DFT results

We ran rev-vdW-DF2 on a (001) film of Sc3Zr2Co2 (about 15 Å thick (on the ordered crystal's own axes)) and found that its DOS near EF (about ±0.2 eV) is 1.307 states/eV per atom.